Sr3YTiO6 (No. 167) by r2SCAN meta-GGA => density 5.18 g cm⁻³, formation energy ΔEcp relative to the most competing phases 35 meV/atom, cohesive energy 6.10 eV atom⁻¹